According to r2SCAN+rVV10, the (1-10) facet of CuS2Br6 (space group P-1, No. 2) has an electron work function of 5.64 eV.
According to r2SCAN meta-GGA, ScZr3O (space group Pm-3m) has a V/N of 18.8 Å³/atom.
At the r2SCAN meta-GGA level, YSe2 (space group C2/m) shows a magnetic moment of 0.00 μB/atom.
At the strained cells' stresses (r2SCAN+rVV10) level, Cd4BeS5 (space group I-4) shows a longitudinal elastic modulus (AMSET input) of 99 GPa.
At the r2SCAN+rVV10 level, SrZrO3 (space group Cmcm, No. 63) shows a magnetic moment of 0.00 μB/atom.
At the HSE06 hybrid DFT level, CuZn2AlS4 (space group I-4) shows a computed minimum vertical gap between the valence and conduction bands of 3.05 eV.
According to r2SCAN's bands fitted to HSE06's (with spin-orbit coupling), ZnCN2 (space group I-42d) has an E_CBM − E_VBM of the bands used (HSE06+SOC) of 4.93 eV.
At the r2SCAN meta-GGA level, delta-Y2S3 (space group P21/m) shows a bulk modulus K of 71 GPa.
According to r2SCAN+rVV10, CaGa2S4 (space group Cccm, No. 66) has an elastic shear modulus of 29 GPa and a Young's modulus of elasticity of 71 GPa.
According to r2SCAN meta-GGA, Y2ScN3 (space group P-3m1, No. 164) has a calculated density of 5.41 g cm⁻³, an energy above the lowest-energy combination of other phases of 51 meV per atom and an atomisation energy per atom of 6.42 eV per atom.
According to r2SCAN meta-GGA, Hf2ZrPb (space group Cmcm, No. 63) has a magnetic moment of 0.00 μB/atom.
According to HSE06 hybrid DFT, CaAgF4 (space group I4/mcm) has a computed electronic band gap of 3.20 eV.